LaCoO3 (100) (space group Pnma, orthorhombic), 8.0 Å film by PBEsol => DOS within ~0.2 eV of E_F 0.720 states/eV per atom, spin polarization P close to the Fermi level -71.95 %, maximum spin magnetic moment on a single atom 1.614 μ_B
YGeS (space group P4/nmm, tetragonal) by LDA => DOS within ~0.2 eV of E_F 0.342 states/eV per atom
LaNi2Zn5 (space group Immm, orthorhombic) by r2SCAN => DOS within ~0.2 eV of E_F 0.513 states/eV per atom
TaMn, (110) film, about 13 Å thick by r2SCAN => DOS within ~0.2 eV of E_F 0.623 states/eV per atom
Fe4CoSi (110) (space group P4/mmm, tetragonal), 7.9 Å film by HISS => DOS within ~0.2 eV of E_F 0.175 states/eV per atom, spin polarization P close to the Fermi level 35.68 %, maximum spin magnetic moment on a single atom 3.300 μ_B
Fe2Ni5 (space group R-3m, rhombohedral) by PBEsol => DOS within ~0.2 eV of E_F 1.200 states/eV per atom, spin polarization P close to the Fermi level -61.61 %, Hill shear modulus 98.23 GPa, Young's modulus (Voigt–Reuss–Hill average) 255.2 GPa, C11 363.4 GPa, C12 147.5 GPa
Ta2WMo8 (100) (space group C2/m, monoclinic), 15.5 Å film by HSE06 => DOS within ~0.2 eV of E_F 0.553 states/eV per atom
Zr4FeCu3 (110) (space group P4/mmm, tetragonal), 9.0 Å film by r2SCAN => DOS within ~0.2 eV of E_F 0.774 states/eV per atom, spin polarization P close to the Fermi level -9.34 %, maximum spin magnetic moment on a single atom 2.091 μ_B
YAgCu (space group I4mm) by r2SCAN => DOS within ~0.2 eV of E_F 0.389 states/eV per atom, average Fermi velocity 5.938 10⁵ m/s
Ba3Ag2Sn2 (010) (space group C2/m, monoclinic), 4.9 Å film by r2SCAN => DOS within ~0.2 eV of E_F 0.781 states/eV per atom
CaPd2GaGe (space group P4/nmm), (100) surface, 4.2 Å film by r2SCAN+rVV10+SOC => DOS within ~0.2 eV of E_F 0.520 states/eV per atom
La2SbSe, (11-20) film, about 9 Å thick ({110} on the underlying cubic axes), with Ce for the outermost La by PBEsol => DOS within ~0.2 eV of E_F 2.555 states/eV per atom, spin polarization P close to the Fermi level 81.66 %, maximum spin magnetic moment on a single atom 1.056 μ_B
SrMg2Zn2 (100) (space group I4/mmm, tetragonal), 13.3 Å film by optB88-vdW => DOS within ~0.2 eV of E_F 0.618 states/eV per atom
ordered Ba0.5Sr1.5Zn (space group P4mm, tetragonal) by r2SCAN => DOS within ~0.2 eV of E_F 0.826 states/eV per atom
La2GaAl2Ge (11-20) (space group P-6m2, hexagonal), 8.6 Å film by optB88-vdW => DOS within ~0.2 eV of E_F 0.788 states/eV per atom
Ru2Ir3Co2 (001) (space group C2/m, monoclinic), 15.6 Å film by r2SCAN => DOS within ~0.2 eV of E_F 1.051 states/eV per atom, spin polarization P close to the Fermi level -26.04 %, maximum spin magnetic moment on a single atom 2.114 μ_B
Pd4Au2Cu5 (100) (space group C2/m, monoclinic), 6.4 Å film by HSE06 (remark: doubtful) => DOS within ~0.2 eV of E_F 0.245 states/eV per atom
Zr3O, (11-20) film, about 11 Å thick, with Ti for the outermost Zr by r2SCAN => DOS within ~0.2 eV of E_F 0.635 states/eV per atom, spin polarization P close to the Fermi level 12.62 %, maximum spin magnetic moment on a single atom 1.142 μ_B
Y2Pt2Bi (space group P4/mbm, tetragonal) by HSE06 (remark: doubtful) => DOS within ~0.2 eV of E_F 0.333 states/eV per atom
PdCu8 (100) (space group I4/mmm, tetragonal), 15.3 Å film by PBEsol (remark: doubtful) => DOS within ~0.2 eV of E_F 0.362 states/eV per atom
CoPtPdNi (100) (space group I-4m2, tetragonal), 7.5 Å film by HSE06 => DOS within ~0.2 eV of E_F 0.304 states/eV per atom, spin polarization P close to the Fermi level -30.22 %, maximum spin magnetic moment on a single atom 2.537 μ_B
MgLaCu2 (space group P63/mmc), (10-10) surface, 7.9 Å film by HSE06 (remark: doubtful) => DOS within ~0.2 eV of E_F 0.584 states/eV per atom
Ir6Al2B, (111) film, about 9 Å thick (on the ordered crystal's own axes), with Ga for the outermost Al by MS-PBEl => DOS within ~0.2 eV of E_F 0.889 states/eV per atom
L12 NbRh3 (311), 7.0 Å film by LDA => DOS within ~0.2 eV of E_F 1.076 states/eV per atom